Calculated properties

Compound, Space group, Case, Functional, Remark, Result
TaSi2, P6222, V_Ta–S complex, RPBE on rescaled r2SCAN geometries, not checked against measurements, common logarithm of the vacancy content per matrix atom that puts half of the S in S–vacancy complexes at 100 °C -50.8; common logarithm of the vacancy content per matrix atom that puts half of the S in S–vacancy complexes at 400 °C -28.4; common logarithm of the vacancy content per matrix atom that puts half of the S in S–vacancy complexes at 800 °C -18.0
4H-SiC, P63mc, "complex of a Si-site vacancy and the F interstitial (V_{Si}–F_{i}), quasi-cubic Si site, spin moment 2 μB in charge state -1 and 1 μB in charge state -2", r²SCAN, the spin is unsure; such values missed their lab check, full width at half maximum of the emission band at 0 K for hole capture at charge -2 0.34 eV